First-principles data

## YLuO3 [P-3m1], 4 + 4 superlattice
DFT (PBE) results
remark: doubtful
conduction-band effective mass: 1.01 m_0

## Sn2SiGeC4 [P3m1], 1 + 1 superlattice
GLLB-SC results
conduction-band effective mass: 0.33 m_0

## BaPBr [Cc]
WC results
remark: doubtful: the gap is so narrow that the bands may be inverted
conduction-band effective mass: 0.26 m_0

## BaSrZrTiO₆ [Pm], 1/1 superlattice
LAK results
conduction-band effective mass: 2.36 m_0

## CeHfO₄ [P4/mmm], 1/1 superlattice
revPBE results
conduction-band effective mass: 3.54 m_0

## HfTiSi₂O₈ [Cmmm], 1/1 superlattice
DFT (PBE) results
conduction-band effective mass: 0.77 m_0

## BaSrO₄ [Pmmn], 2/2 superlattice
PBE+D3 results
conduction-band effective mass: 0.58 m_0

## HfSnCO [R3m]
r2SCAN meta-GGA results
remark: doubtful
conduction-band effective mass: 0.87 m_0